DFT results

When HfCrRuAl (space group F-43m, no. 216) (+0.8% biaxial strain parallel to (111)) is calculated with r2SCAN, the magnetic moment is 0.75 μB per atom.
When CrPt4Ni3 (space group I4/mmm, no. 139) (under uniaxial strain of -3.6% in the [001] direction) is calculated with HSE06, the magnetic moment is 0.94 μB per atom.